NbSn₅ (Pmma, No. 51) by DFT (PBEsol) -> electronic DOS in a window of about ±0.4 eV centered on the Fermi energy 0.485 states/eV per atom
Ta2WMo5N8 (P3m1), P substituting for N (site 3 of 8), 12.5% P by r2SCAN+SOC -> electronic DOS in a window of about ±0.4 eV centered on the Fermi energy 0.392 states/eV per atom